DFT (LDA) run on tungsten diarsenide (C2/m, No. 12), Te_{As} defect (6-fold site), sublattice concentration 1/24 (remark: doubtful: it includes the strain energy of another functional's geometry) finished: substitution energy = 1.42 eV
MACE-MPA-0 (machine-learned potential) run on TaSiTe (P4/nmm, No. 129), I_{Te} defect, sublattice concentration 1/8 (remark: doubtful: it includes the strain energy of another functional's geometry) finished: substitution energy = 0.37 eV
DFT-r2SCAN run on Ga3Al2BAs6 (P3m1, No. 156), Ge_{Al} defect (site 1 of 2), sublattice concentration 1/6 finished: substitution energy = 2.02 eV
GAM run on Mg2Ga9Al (P4/mmm), Zn substituting for Ga (site 1 of 4), 1 in 18 finished: substitution energy = 0.29 eV
DFT-r2SCAN run on Pd4Ag (C2/m, No. 12), Cu_{Pd} defect (next to 4 Ag and 8 Pd), sublattice concentration 1/28 finished: substitution energy = -0.14 eV
DFT-PBEsol run on Ti2RhCuAl8 (P4/mmm, No. 123), Si_{Al} defect (next to 5 Al, 2 Rh and 2 Ti), sublattice concentration 1/16 finished: substitution energy = -0.46 eV
DFT-PBEsol run on open-framework elemental silicon (Si24), Co_{Si} defect (site 1 of 3), sublattice concentration 1/60 finished: substitution energy = 1.91 eV
DFT-r2SCAN run on L12 trinickel silicide, Ti_{Si} defect, sublattice concentration 1/8 finished: substitution energy = 0.10 eV